DFT results

compound, space group, case, functional, remark, result, experiment
As4 Cd1 In2 Si1, I-42m, p-type transport, r2SCAN + spin-orbit coupling, "The undoped crystal's own electrons and holes change the coefficient by 10 μV/K or more up to 10¹⁹ per cm³ at 900 K, and the second set's often at heavier doping and lower temperature too. Those values hang on the gap, and on giving electrons and holes the same relaxation time. r2SCAN usually makes a gap too narrow. HSE06 gives these bands a gap of 0.94 eV", (S²σ/τ)_max at T = 300 K subject to abs(S) ≥ 100 μV/K 9.2 ×10¹⁰ W/(m K² s), -
S3 Si1 Tl2, P-1, electron transport, HSE06 + spin-orbit coupling, -, Seebeck coefficient at 900 K and a carrier concentration of 1e+18 cm⁻³ -709 μV/K; Seebeck coefficient at 900 K and a carrier concentration of 1e+19 cm⁻³ -510 μV/K; Seebeck coefficient at 900 K and a carrier concentration of 1e+20 cm⁻³ -313 μV/K; Seebeck coefficient at 900 K and a carrier concentration of 1e+21 cm⁻³ -123 μV/K, -
As1 Ir1 S4, C2/m, electron transport, HSE06 + spin-orbit coupling, -, Seebeck coefficient at 600 K and a carrier concentration of 1e+18 cm⁻³ -446 μV/K; Seebeck coefficient at 600 K and a carrier concentration of 1e+19 cm⁻³ -253 μV/K; Seebeck coefficient at 600 K and a carrier concentration of 1e+20 cm⁻³ -100 μV/K, -
Ti3SiC2, P63/mmc, -, r2SCAN, -, Eliashberg coupling constant λ 0.39; relative contribution of the three lowest phonon branches to λ 32 %; superconducting transition temperature 0.39 K; superconducting Tc from anisotropic theory 0.70 K; McMillan superconducting critical temperature 0.47 K; Tc (Allen-Dynes) 0.48 K, -
Hf3ZrO8, P1, -, r2SCAN, -, percentage lattice strain Δa/a at 1% volume dilatation 0.29; relative change in lattice constant b (%) for a volume expansion of 1% 0.35; percentage lattice strain Δc/c at 1% volume dilatation 0.36, -
Ti4N3, R-3m, -, r2SCAN, -, square root of the per-axis mean-square displacement (MSD) of Ti at 298 K 0.057 Å; square root of the per-axis mean-square displacement (MSD) of N at 298 K 0.059 Å, -
Ag1 Ga1 Se3 Zn1, Cm, -, r2SCAN + spin-orbit coupling, "The undoped crystal's own electrons and holes change the coefficient by 10 μV/K or more up to 10¹⁸ per cm³ at 600 K and up to 10¹⁹ at 900 K, and the second set's often at heavier doping and lower temperature too. Those values, of which some even have their sign reversed, hang on the gap, and on giving electrons and holes the same relaxation time. r2SCAN usually makes a gap too narrow. HSE06 gives these bands a gap of 1.14 eV", undoped Seebeck coefficient at 600 K -319 μV/K; undoped Seebeck coefficient at 900 K -211 μV/K, -
Au1 Ga1 O2, P63/mmc, -, r2SCAN, -, volume 12.0 Å³ per atom, -
Cd2 Cu1 Ga1 Te4, I-42m, -, r2SCAN+rVV10, -, square root of the per-axis mean-square displacement (MSD) of Cu at 298 K 0.143 Å; square root of the per-axis mean-square displacement (MSD) of Cd at 298 K 0.141 Å; square root of the per-axis mean-square displacement (MSD) of Ga at 298 K 0.119 Å; square root of the per-axis mean-square displacement (MSD) of Te at 298 K 0.117 Å, -
rock-salt sodium bromide, -, temp. 300 K, r2SCAN+rVV10, -, κL 3.7 W m-1 K-1; isotopically pure κph 3.7 W m-1 K-1; phonon thermal conductivity κph in grains of size 100 nm 2.5 W m-1 K-1; lattice component of thermal diffusivity 2.4 mm²/s; ρc_v 1.57 MJ/(m³ K); anharmonic phonon line width in % of frequency (heat-capacity-weighted average) 4.7, "thermal conductivity 2.5 W/(m K) (273 K, sample pressed at 8000 atm)"
B1 F1 H4 N1 O4 P1, P213, electron transport, r2SCAN + spin-orbit coupling, -, Seebeck coefficient at 300 K and a carrier concentration of 1e+18 cm⁻³ -420 μV/K; Seebeck coefficient at 300 K and a carrier concentration of 1e+19 cm⁻³ -227 μV/K; Seebeck coefficient at 300 K and a carrier concentration of 1e+20 cm⁻³ -75 μV/K, -
F6 Mg1 Pd1, R-3, -, r2SCAN, -, highest polar LO phonon frequency 676 cm-1, -
Na3ScF6, P21/c, -, r2SCAN, -, strongest IR peak position 458 cm-1; band strength A of the most intense IR absorption 468 km/mol; ΣI_IR 2366 km/mol; highest polar LO phonon frequency 590 cm-1, -
Ca1 O3 Sn2, Pnma, XPS Sn 3d5/2 signal, HSE06, -, binding energy below the valence band edge 482.36 eV, -
Cd1 Cu2 Se4 Si1, I-42m, electron transport, r2SCAN + spin-orbit coupling, "The undoped crystal's own electrons and holes change the coefficient by 10 μV/K or more up to 10¹⁸ per cm³ at 900 K, and the second set's often at heavier doping and lower temperature too. Those values hang on the gap, and on giving electrons and holes the same relaxation time. r2SCAN usually makes a gap too narrow. HSE06 gives these bands a gap of 1.45 eV", Seebeck coefficient at 600 K and a carrier concentration of 1e+18 cm⁻³ -312 μV/K; Seebeck coefficient at 600 K and a carrier concentration of 1e+19 cm⁻³ -140 μV/K; Seebeck coefficient at 600 K and a carrier concentration of 1e+20 cm⁻³ -52 μV/K, -
Mg2ZnMnO4, I-42m, -, r2SCAN+U, -, Mg c-axis RMS displacement at 298 K 0.081 Å; rms displacement of Mg perpendicular to c at 298 K 0.079 Å; Zn c-axis RMS displacement at 298 K 0.080 Å; rms displacement of Zn perpendicular to c at 298 K 0.084 Å; Mn c-axis RMS displacement at 298 K 0.084 Å; rms displacement of Mn perpendicular to c at 298 K 0.085 Å, -
Ca5 O6 Sr1, C2/m, p-type transport, HSE06 + spin-orbit coupling, -, (S²σ/τ)_max at T = 300 K 20 ×10¹⁰ W/(m K² s); (S²σ/τ)_max at T = 600 K 56 ×10¹⁰ W/(m K² s); (S²σ/τ)_max at T = 900 K 79 ×10¹⁰ W/(m K² s), -
kagome Fe3Sn2, -, -, r2SCAN, -, percentage lattice strain Δa/a at 1% volume dilatation 0.23; percentage lattice strain Δc/c at 1% volume dilatation 0.55, -
monoclinic Cu2SiS3, Cc, electrons, r2SCAN + spin-orbit coupling, "The undoped crystal's own electrons and holes change the coefficient by 10 μV/K or more up to 10¹⁸ per cm³ at 900 K, and the second set's often at heavier doping and lower temperature too. Those values hang on the gap, and on giving electrons and holes the same relaxation time. r2SCAN usually makes a gap too narrow. HSE06 gives these bands a gap of 1.75 eV", Seebeck coefficient at 600 K and a carrier concentration of 1e+18 cm⁻³ -659 μV/K; Seebeck coefficient at 600 K and a carrier concentration of 1e+19 cm⁻³ -461 μV/K; Seebeck coefficient at 600 K and a carrier concentration of 1e+20 cm⁻³ -268 μV/K; Seebeck coefficient at 600 K and a carrier concentration of 1e+21 cm⁻³ -96 μV/K, -
KAl2(PO4)2F·4H2O, Pba2, -, r2SCAN and r2SCAN+rVV10, -, n (E ∥ a) 1.541; n (E ∥ b) 1.545; index of refraction for c-polarized light 1.533, "refractive index 1.53 (orthorhombic, at 589 nm, middle principal value)"
Ba2 Ga1 S5 Sc1, Cmc21, temp. 300 K, r2SCAN+rVV10, -, frequency at 50% cumulative lattice thermal conductivity for 100 nm grains 59 cm-1; frequency at 90% cumulative lattice thermal conductivity for 100 nm grains 173 cm-1, -
Nd2SiO4Se, Pbcm, -, r2SCAN, -, highest polar LO phonon frequency 978 cm-1, -
Cu1 Mg2 O8 P2, P-1, temp. 600 K, r2SCAN, -, cubic-to-harmonic force ratio in percent at classical thermal displacements 19; percentage share of four-phonon interactions in the scattering of heat-conducting phonons 11; percentage of lattice thermal conductivity from wave-like tunnelling 9, -
Fe2 Sc1 Si2, Pbcm, temp. 300 K, r2SCAN, -, frequency at 50% cumulative lattice thermal conductivity for 100 nm grains 136 cm-1; frequency at 90% cumulative lattice thermal conductivity for 100 nm grains 258 cm-1, -
wurtz-kesterite Li2ZnGeSe4, -, -, r2SCAN, -, upper limit of the phonon spectrum 376 cm-1; zone-center wavenumber νLO of the highest longitudinal mode 376 cm-1; average phonon frequency 192 cm-1; first-moment Debye temperature 369 K; width of the widest forbidden frequency range between phonon bands 43 cm-1; ZPE 35.8 meV atom⁻¹, -
ordered ZnTe0.25Se0.75, R3m, -, r2SCAN and r2SCAN+rVV10, -, static dielectric constant ε0 9.8, -
Ba1 Fe2 Se4, I4/m, -, r2SCAN, -, formation enthalpy -1.02 eV atom⁻¹, -
anhydrous zinc sulfate, Pnma, electron transport, HSE06 + spin-orbit coupling, -, Seebeck coefficient at 300 K and a carrier concentration of 1e+18 cm⁻³ -396 μV/K; Seebeck coefficient at 300 K and a carrier concentration of 1e+19 cm⁻³ -206 μV/K; Seebeck coefficient at 300 K and a carrier concentration of 1e+20 cm⁻³ -65 μV/K, -
ordered Sn0.25Ge0.25Si0.5, I-42d, p-type transport, HSE06 + spin-orbit coupling, -, Seebeck coefficient at 300 K and a carrier concentration of 1e+18 cm⁻³ 411 μV/K; Seebeck coefficient at 300 K and a carrier concentration of 1e+19 cm⁻³ 224 μV/K; Seebeck coefficient at 300 K and a carrier concentration of 1e+20 cm⁻³ 91 μV/K; Seebeck coefficient at 300 K and a carrier concentration of 1e+21 cm⁻³ 32 μV/K, -
Na1 Nb1 O2, P63/mmc, electron transport, r2SCAN + spin-orbit coupling, -, Seebeck coefficient at 300 K and a carrier concentration of 1e+18 cm⁻³ -673 μV/K; Seebeck coefficient at 300 K and a carrier concentration of 1e+19 cm⁻³ -475 μV/K; Seebeck coefficient at 300 K and a carrier concentration of 1e+20 cm⁻³ -279 μV/K; Seebeck coefficient at 300 K and a carrier concentration of 1e+21 cm⁻³ -108 μV/K, -
K2Au2SnS4, P-1, holes, HSE06 + spin-orbit coupling, -, Seebeck coefficient at 300 K and a carrier concentration of 1e+18 cm⁻³ 521 μV/K; Seebeck coefficient at 300 K and a carrier concentration of 1e+19 cm⁻³ 324 μV/K; Seebeck coefficient at 300 K and a carrier concentration of 1e+20 cm⁻³ 143 μV/K; Seebeck coefficient at 300 K and a carrier concentration of 1e+21 cm⁻³ 29 μV/K, -
LuMoO4, C2/c, -, r2SCAN+U, -, lattice vibrational free energy at 50 K 67 meV atom⁻¹; lattice vibrational free energy at 100 K 66 meV atom⁻¹; lattice vibrational free energy at 200 K 57 meV atom⁻¹; lattice vibrational free energy at 298 K 40 meV atom⁻¹; lattice vibrational free energy at 600 K -47 meV atom⁻¹; lattice vibrational free energy at 1000 K -216 meV atom⁻¹, -